Crystal & System & Method & Remark & Initial-state contribution to the As 3d core-level shift relative to the perfect crystal [eV] \\
\hline
GaAs & iridium incorporated on the gallium sublattice, charge +2, atom: As with 1 Ir at 2.37 Å and 3 Ga at 2.52 Å, 2.4 Å from the defect & r2SCAN ΔSCF & such values missed their lab check; one k-point can split like atoms by about 0.3 eV & 0.96 \\